First-principles data

* Ti3TaIn2C2 in P3m1: hybrid DFT (HSE06) formation energy -0.8 eV per atom
* CsKCd2SPo2 in Cm, no. 8: DFT (r2SCAN) (remark: without LO-TO splitting) maximum zone-center phonon frequency (no LO-TO splitting) 310 cm⁻¹
* ordered Ga0.25Al0.75P0.25Sb0.75 in Cm, no. 8: PET-OMat-S (machine-learned potential) mean atomic volume 28 Å^3/atom
* Sr5CdO6 in C2/m, no. 12: hybrid DFT (HSE06) calculated band gap 4.1 eV
* ScZn2NiB in P4/mmm, no. 123: SevenNet-0 (machine-learned potential) lowest Γ-point phonon frequency excluding acoustic modes (imaginary reported as negative) -198.7 cm⁻¹
* Sr2MnCdO2Se2 in Cm, no. 8: DFT (r2SCAN) conduction-band effective mass 0.27 m₀
* La3ScO in Pm-3m, no. 221: hybrid DFT (HSE06) mean atomic volume 27 Å^3/atom
* SrCaLa2Rh in P4/mmm, no. 123: vdW-DF-cx (remark: doubtful: it includes the strain energy of another functional's geometry) formation energy -0.2 eV per atom
* LiLuNiSn in F-43m, no. 216: HISS+SOC mean atomic volume 16 Å^3/atom
* ordered InP0.8Sb0.2 in R3m, no. 160: DFT (r2SCAN) cell length a 4.263 angstrom, unit-cell parameter c 52.44 angstrom, calculated density 4.947 g/cm³, average nearest-neighbor distance ⟨dNN⟩ 2.580 angstrom
* CuHg2AlSe4 in I-4, no. 82: DFT-PBEsol G_Hill 20.38 GPa, polycrystalline Young's modulus (Hill) 55.00 GPa, elastic tensor component C11 78.06 GPa, elastic tensor component C12 53.26 GPa, elastic tensor component C13 52.62 GPa, elastic tensor component C33 74.77 GPa
* Al5N2P2As in R3m: DFT (r2SCAN) calculated band gap 0.0 eV
* LaAuZnGa2 in I-4m2, on the lattice of LaCuZnGa2: MACE-MPA-0 (machine-learned potential) (remark: without LO-TO splitting) maximum zone-center phonon frequency (no LO-TO splitting) 248 cm⁻¹
* VMn2 in I4/mmm: HSE12+SOC mean atomic volume 11 Å^3/atom
* AlPS2Se2 in P1, no. 1: mBJ calculated minimum direct energy gap 2.784 eV
* Nb2Pt in I4/mcm, +1.6% biaxial strain in the (001) plane: PET-MAD-S 1.6 (machine-learned potential) lowest Γ-point phonon frequency excluding acoustic modes (imaginary reported as negative) 81.23 cm⁻¹
* LiNbRhTl in F-43m: MS-B86bl direction-averaged hole mass mh (harmonic mean) 0.339 m₀
* ScAl2N3 in Cmc2_1, no. 36: mBJ calculated band gap 3.6 eV
* InGa2PSb2 in P3m1, no. 156, at 4 GPa: PET-OMat-S (machine-learned potential) mean atomic volume 27 Å^3/atom
* Mg4GeSe2S3 in Cm, no. 8: DFT-PBEsol mean atomic volume 19 Å^3/atom
* Ti6Ga2BC in Fm-3m, no. 225: hybrid DFT (HSE06) polycrystalline P-wave velocity 7.787 km s⁻¹, transverse wave speed cT in a polycrystalline solid 4.724 km s⁻¹, θD from the mean sound velocity 637.0 K
* HfRuCoAl in F-43m: mBEEF calculated minimum direct energy gap 0.207 eV
* Ta4Rh3Au in I4/mmm, no. 139: hybrid DFT (HSE06) polycrystalline P-wave velocity 4.840 km s⁻¹, transverse wave speed cT in a polycrystalline solid 2.425 km s⁻¹, θD from the mean sound velocity 322.5 K
* PoAl2S4 in I4/m, no. 87: optB88-vdW bulk modulus 30 GPa